DFT results

Formula	System	Method	Remark	Result
Ar at the Σ19 (116)[1-10] symmetric tilt grain boundary in bcc Mo	most stable site, one solute atom per 0.61 nm²	DFT (r2SCAN)	-	r_min(Ar–Mo) measured from the solute 2.52 Å; net atomic charge of the Ar solute (Bader) -0.19 e; Ar solute Voronoi volume 21.3 Å^3
TiN(001)/a-HfO₂/TiN(001) stack with an interstitial H	6.5 Å from the electrode's outer plane at interface 1, in the amorphous HfO2, 8.6×10¹³ per cm²	LAK	one site in one model	charge state at the electrode Fermi level -1 e; defect-to-electrode electron transfer (Bader charge analysis) -0.45; net Bader charge of the H atom -0.61 e